First-principles data

Ta6NbWC8 (space group Immm), neutral Ta vacancy (site 3 of 3), 32-atom cell, from the pure elements / revTPSS (remark: doubtful: it includes the strain energy of another functional's geometry) / defect formation energy: 4.42 eV
Ag₂RbCl₃, thin (010)-oriented layer, thickness t ≈ 8 Å (ordered-cell indices) / DFT-PBEsol / ionization energy: 5.61 eV